First-principles data

Within r²SCAN+rVV10, the F-43m InP(110)/Fm-3m HfO2(110) interface is found to have an interface separation energy of 0.838 J/m², a closest atomic contact across the interface of 2.07 Å and a dipole-induced potential shift at the interface of 1.56 eV.
Within r²SCAN+rVV10, the P-3m1 Ni2In3(0001)/P6/mmm HfB2(10-11) interface is found to have an interface separation energy of 2.10 J/m², a closest atomic contact across the interface of 2.11 Å and a work function of Ni2In3 minus that of HfB2 of -0.00535 eV.
the Pna21 ZnCl2(010)/Fd-3m Ge(100) interface was studied in r²SCAN+rVV10, where its interface separation energy equals 0.837 J/m², its closest atomic contact across the interface equals 2.20 Å and its dipole-induced potential shift at the interface equals 0.900 eV.
Within r²SCAN+rVV10, the Cmcm ZrSi2(010)/Pbam PbZrO3(001) interface (remark: this method failed a lab check: work of separation) is found to have an interface separation energy of 1.73 J/m².
the Pnma Co2Si(001)/P63mc AlN(11-20) interface was studied in r²SCAN+rVV10 (remark: this method failed a lab check: work of separation), where its interface separation energy equals 2.18 J/m².
P213 CoSi(100) on I41md TaP(101) was studied in r²SCAN+rVV10, where its interface separation energy equals 3.23 J/m², its closest atomic contact across the interface equals 2.08 Å and its work function of CoSi minus that of TaP equals -0.100 eV.
Within r²SCAN+rVV10, the Pnma TiB(001)/Fm-3m Al(100) interface is found to have an interface separation energy of 3.34 J/m², a closest atomic contact across the interface of 2.16 Å and a work function of TiB minus that of Al of -0.700 eV.
Within r²SCAN+rVV10, the GaSiTe bilayer (remark: this method failed a lab check: work of separation) is found to have a separation work of 0.260 J/m².
the Fm-3m CaSe(100)/P63/mmc MoSe2(0001) interface was studied in r²SCAN+rVV10, where its interface separation energy equals 0.337 J/m², its closest atomic contact across the interface equals 3.61 Å and its dipole-induced potential shift at the interface equals -0.173 eV.
Within r²SCAN+rVV10, the Pm-3m NbIr3(111)/Pm-3m VRh3(111) interface is found to have an interface separation energy of 6.07 J/m², a closest atomic contact across the interface of 2.61 Å and a work function of NbIr3 minus that of VRh3 of 0.284 eV.
the R-3m GeSb2Te4(0001)/Cm ScAl3N4(010) [wurtzite (11-20)] interface was studied in r²SCAN+rVV10, where its interface separation energy equals 0.477 J/m², its closest atomic contact across the interface equals 2.93 Å and its dipole-induced potential shift at the interface equals 0.0414 eV.
Within r²SCAN+rVV10, the Fd-3m Pd13Te3(111)/Pm-3m TbZn(111) interface is found to have an interface separation energy of 4.41 J/m², a closest atomic contact across the interface of 2.44 Å and a work function of Pd13Te3 minus that of TbZn of 1.94 eV.
the Fm-3m ZrO2(111)/P-3m1 SrZn2As2(0001) interface was studied in r²SCAN+rVV10, where its interface separation energy equals 0.681 J/m², its closest atomic contact across the interface equals 2.01 Å and its dipole-induced potential shift at the interface equals -0.875 eV.
Within r²SCAN+rVV10, Pm-3m Ca3SnO(100) on Pm-3m BaSnO3(100) is found to have an interface separation energy of 2.65 J/m², a closest atomic contact across the interface of 2.05 Å and a dipole-induced potential shift at the interface of -1.20 eV.
Cmcm CaPtO3(110) on Ia-3 Gd2O3(110) was studied in r²SCAN+rVV10, where its interface separation energy equals 2.72 J/m², its closest atomic contact across the interface equals 2.02 Å and its dipole-induced potential shift at the interface equals 1.38 eV.
Within r²SCAN+rVV10, the Pnma GdScO3(100)/I-42d CuGaSe2(110) interface is found to have an interface separation energy of 1.16 J/m², a closest atomic contact across the interface of 1.87 Å and a dipole-induced potential shift at the interface of -1.18 eV.